Within r²SCAN+rVV10, LaIr4Sn3Sb9 (R3) is found to have a rigidity modulus of 66 GPa and a tensile modulus of 165 GPa.